Computed values

alpha-Cr, Y_{Cr}, 1 in 32; DFT (LDA); electronic density of states near the Fermi level (within about 0.4 eV): 0.759 states/eV per atom
HfTa₂VC₃ (space group R3m), neutral Hf_{V}, 28-atom cell; DFT (PBEsol); electronic density of states near the Fermi level (within about 0.4 eV): 0.548 states/eV per atom
Mg7InSn2 (space group I4/mmm), neutral Sn vacancy, 30-atom cell; MS0; electronic density of states near the Fermi level (within about 0.4 eV): 0.333 states/eV per atom
Ag₃As₂O₈ (space group P-1), neutral V_{O} (site 4 of 4), 26-atom cell; r²SCAN+D3(BJ)-ATM; electronic density of states near the Fermi level (within about 0.4 eV): 0.283 states/eV per atom